CsRbKCrF6 [No. 216]; r2SCAN (remark: doubtful: the cell and its end members may not have kept one structure); energy relative to the composition-weighted average of Cs2KCrF6 and Rb2KCrF6 in their Fm-3m forms 2.124 meV per atom